Calculations on Ti3W2Ru [P4/mmm] with optB88-vdW yield a formation energy per atom of -0.2 eV atom⁻¹.
Calculations on AgCCa2Ir [No. 123] with HSE06 hybrid DFT yield a formation energy per atom of -0.3 eV atom⁻¹.
Calculations on HfO8PbSr4 [No. 10] with HSE06 hybrid DFT yield a formation energy per atom of -2.6 eV atom⁻¹.
With rev-vdW-DF2, we obtain for Al2GaN3 [R3] (remark: doubtful: it includes the strain energy of another functional's geometry) a formation energy per atom of -1.3 eV atom⁻¹.
Calculations on BiCsF6K2 [No. 146] with rMS-RPBEl yield a formation energy per atom of -2.5 eV atom⁻¹.
With r2SCAN meta-GGA, we obtain for Au2CaScTa [No. 119] a formation energy per atom of -0.2 eV atom⁻¹.
Calculations on TiRh7 [Fm-3m] with MS-B86bl yield a formation energy per atom of -0.4 eV atom⁻¹.
Calculations on Zr3Cu2AuGa3Sn3 [P-1] with MACE-MPA-0 (machine-learned potential) yield a formation energy per atom of -0.4 eV atom⁻¹.
With HSE06+D3(BJ), we obtain for S7SeW4 [No. 8] a formation energy per atom of -1.0 eV atom⁻¹.
Calculations on Au2MgMnN2Pt4 [No. 139] with DFT-LDA (remark: not the ground state; doubtful: it includes the strain energy of another functional's geometry) yield a formation energy per atom of -0.1 eV atom⁻¹.
With DFT-LDA, we obtain for Ag2B [P63/mmc] a formation energy per atom of 0.7 eV atom⁻¹.
Calculations on CuNiRh [No. 99] with HSE06 hybrid DFT (remark: doubtful) yield a formation energy per atom of 0.0 eV atom⁻¹.